{"compound": "calcium mercury bromide CaHgBr2", "space_group": "R-3m", "method": "optB88-vdW", "theoretical band gap [eV]": 3.40}
{"compound": "lanthanum copper phosphide La2Cu6P3", "space_group": "P-62m", "method": "DFT-LDA", "theoretical band gap [eV]": 0.00}
{"compound": "La2ScTiO6", "space_group": "P21/c", "system": "(010) surface, 5.7 Å film", "method": "hybrid DFT (HSE06)", "theoretical band gap [eV]": 1.65}
{"compound": "Ir2AuZn3", "space_group": "P4/mmm", "method": "hybrid DFT (HSE06)", "theoretical band gap [eV]": 0.00}